Calculated properties

## substitutional N at the O site in low-density amorphous InGaZnO4 (ρ = 5.24 g/cm³), O site originally coordinated by two Ga at 1.84 and 1.84 Å and one Zn at 2.04 Å
HISS results
remark: a learned potential made the glass; not checked against measurements, and a related check on crystals missed; one site in one model
(+/-) transition level below the conduction band: 1.30 eV
(+/-) transition level above the valence band: 2.08 eV

## polar orthorhombic HfO2 (space group 29) with a cation-site Si fraction of 6.25%, (001) film, -3% biaxial strain, Hf30Si2O64 SQS cell, homogeneous polarization switching via the tetragonal phase
HSE06 on r2SCAN+rVV10 geometries results
remark: the tetragonal structure is distorted
calculated band-gap energy (at the transition state): 5.88 eV

## Si0.5Ge0.5(100)-(2×1), with one H on each dimer atom, F atom (in F4S, which has no bond to the surface; bonded to S; F-S 1.56 Å; one of 2 alike) of reacted SF6 (split into F4S (with no bond to the surface) and 2 × F (on Si)), coverage 0.82 per nm²
PBEsol ΔSCF on r2SCAN+rVV10 geometries results
remark: its lab check passed, but had no case like this; one random arrangement of the alloy; other products may be lower; less sure, as electrons probably drifted into a level that the hole pulls down; a charge-transfer final state, so the main line may lie higher
F 1s binding energy (referenced to the vacuum level of the adsorbate-free surface, calibrated to one measured line): 692.52 eV

## aqueous cleavage of the Ge-Ge bond of Ge(GeH3)(OH)2-GeH3 (a cluster model of germanium) by acid hydrolysis with H3O⁺, 3 additional explicit water molecules, 1 M etchant, direct pathway without adduct formation
ωB97M-V/SMD//B3LYP-D4 results
remark: this method missed its lab check; probably too high, as the hydronium must stay beside the bond; ωB97M-V's barriers for Ge and SiGe are far above those from measured etch rates
gas-phase electronic contribution to ΔG‡ at 25 °C: 125.0 kJ/mol
continuum solvation contribution to ΔG‡ at 25 °C: -19.9 kJ/mol
ZPE correction to the activation free energy at 25 °C: 8.7 kJ/mol
thermal correction to ΔH‡ at 25 °C (ZPE not included): -6.4 kJ/mol
entropic contribution (−TΔS‡) to the Gibbs free energy of activation at 25 °C: 67.5 kJ/mol

## amorphous HfO2 with 6.7 OH per nm², reaction O-H* + Hf(MeCp)2Me2 → O-Hf(MeCp)Me2* + MeCpH (Hf(MeCp)2Me2 = dimethylbis(methylcyclopentadienyl)hafnium) at a full inhibitor layer of (dimethylamino)trimethylsilane (bound by SiMe3(NMe2) + H* → SiC3H9* + C2H7N; 2.5 per nm²), 1.19 nm² cell, gas at 10 Pa
transition-state theory on rev-vdW-DF2//r2SCAN+rVV10 results
remark: not checked against measurements; from a constrained structure, not a true saddle; one patch of a glass that a learned potential made; with estimated vibrations
log10 of the rate constant from the adsorbed state in s⁻¹ at 250 °C: -25.4

## electron-induced heterolytic cleavage RuH2(CO)3 → RuH(CO)3⁺ + H⁻ in the gas phase
PBE0-D3(BJ)//ωB97X-D3(BJ) results
remark: not checked against measurements
thermodynamic energy threshold E_thr at 0 K: 9.56 eV

## AlMe2Cl adsorbed on amorphous Si3N4 with 4.3 F and 4.3 NH per nm², adsorbed as the whole molecule, 0.86 per square nanometre
r2SCAN+rVV10 results
remark: not checked against measurements; one small patch, and a learned potential made the glass; the surface is metastable, as it has a lower form
adsorption energy relative to half a free dimethylaluminum chloride molecule, [AlMe2Cl]2: -0.60 eV

## gas-phase reaction GaMe2Et → GaMeEt + Me
CCSD(T)//PBE0-D3(BJ) results
remark: not checked against measurements
BDE at 298 K: 318.0 kJ/mol

## hydrogen-passivated silicon (110) surface outside the reaction site, reaction GeH3C4H9(g) → GeH2C4H9* + H* (dissociative adsorption) at two bonded surface atoms (bare Si and bare Si), A = 1.25 nm² per surface cell
RPBE//r2SCAN+rVV10 results
remark: not checked against measurements; other bonds change too; the product isn't quite the equation's
ΔE_rxn from the separated reactants to the product: -0.35 eV

## unsupported ultrathin film of alpha-phase Al2O3 (corundum, R-3c) consisting of 12 cation layers parallel to (10-10), Miller indices referred to a 4.8 × 4.8 × 13.0 Å cell, clean surface
LDA on r2SCAN+rVV10 geometries results
remark: not checked against measurements
surface energy γ (mean of both faces): 2.60 J/m2
energy relative to the bulk α (corundum, R-3c) phase: 415.9 meV per cation
abs(E_vac(top face) − E_vac(bottom face)): 0.00 eV

## surface-bound SiCl3CH3 on silicon-terminated Mo5Si3(110)
detailed balance with unit sticking on r2SCAN+rVV10//rev-vdW-DF2 results
remark: the same calculation in rev-vdW-DF2 missed its lab check on binding energies
log10 of the desorption rate constant in s⁻¹ at 200 °C: 11.9
log10 of the desorption rate constant in s⁻¹ at 300 °C: 12.6
log10 of the desorption rate constant in s⁻¹ at 400 °C: 13.0

## a single Ru adatom at a B step (with a triangular microfacet), with W in every third site of its edge, of Ru(0001)
r2SCAN+rVV10 results
remark: the slab's magnetism may be an artefact; the added element's arrangement is assumed
E(step foot) − E(terrace): -0.685 eV

## antipolar orthorhombic (Pbca) Hf0.5Zr0.5O2 with Cd on 9.38% of the cation sites and compensating vacancies on 4.69% of the O sites, stress-free, one quasi-random Zr15Hf14Cd3O61 cell
HSE06 on r2SCAN+rVV10 geometries results
remark: not checked against measurements
calculated band-gap energy (counting any defect levels): 4.72 eV

## orthorhombic antipolar HfO2 (space group No. 61, Pbca) containing indium on 3.12% and tantalum on 3.12% of its cation sites, cell and ions relaxed to zero stress, single Hf30InTaO64 SQS cell
r²SCAN results
remark: not checked against measurements
minimum pseudocubic lattice parameter: 5.005 Å
intermediate pseudocubic lattice parameter: 5.063 Å
longest pseudocubic lattice constant: 5.227 Å

## SnO2 (P42/mnm) with W on 3.12% of the Sn sites (8.6×10²⁰ cm⁻³), periodic array of neutral dopants, at the undoped r2SCAN lattice, no spin-orbit coupling
LAK on r2SCAN geometries results
remark: not checked against measurements
calculated average position of the spin-majority impurity-derived gap band with respect to the valence band top: 1.51 eV
calculated lower edge of the majority-spin in-gap impurity band relative to the VBM: 1.50 eV
calculated height of the majority-spin in-gap dopant band top above the VB edge: 1.52 eV
occupancy of the majority-spin in-gap impurity band: 100 %
weight of the majority-spin in-gap impurity states on the W site: 70 %
contribution of the atoms neighboring W to the majority-spin in-gap impurity band: 9 %

## gas-phase reaction WF5(NHtBu) → WF5 + NHtBu
ωB97M(2)//PBE0-D3(BJ) results
remark: not checked against measurements
BDE at 298 K: 328.7 kJ/mol